Q³ α-cristobalite SiO$_2$(101) surface (4.9 SiOH nm⁻²), band of the O-H stretch of weakly hydrogen-bonded OH bonded to Si (the 2nd highest in wavenumber of 3 such; one mode per cell) at the reacting site after the step O-H* + HfI4 → O-HfI3* + HI, 1.6 nm² cell by rev-vdW-DF2 (remark: the product may have lower forms) => mean length of the stretching bonds 0.977 Å